First-principles data

crystal  symmetry  functional  net magnetization [μB/atom]
Pt2CuZn  P4/mmm  r2SCAN  0.00
CoVO4  Cmmm, orthorhombic  HSE06  0.00
MoO3  R3c, rhombohedral  r2SCAN  0.00
Ca2ScSbO6  R3  r2SCAN  0.00
RbIn2Ga2P2  Immm, orthorhombic  r2SCAN  0.00
AuScGe2Se4  I4/mmm, tetragonal  r2SCAN+rVV10  0.00
ThSiTe  P4/nmm, tetragonal  r2SCAN  0.00
KH3ClF3  R3, rhombohedral  r2SCAN+rVV10  0.00
BaCaO2  P4/mmm, tetragonal  r2SCAN  0.00
LiHF2  I-4m2, tetragonal  HSE06  0.00
YPt2Te6  P-3m1, trigonal  rev-vdW-DF2  0.00
Sc2CO  P4/mmm, tetragonal  r2SCAN  0.00
Nb2NF7  Ima2, orthorhombic  r2SCAN+D4  0.00
Th3C5  C2, monoclinic  r2SCAN+rVV10  0.00
CoSc(BO3)2  R32, rhombohedral  r2SCAN+rVV10  0.00
YAc3Sb2  P-4m2, tetragonal  PBEsol  0.00